{"compound": "monoclinic NaPdZr2F11", "space_group": "C2/m", "method": "r²SCAN", "Zr quadrupolar coupling constant CQ (absolute value) [MHz]": 31.5, "maximum zirconium nuclear quadrupole resonance (NQR) frequency [MHz]": 8.75}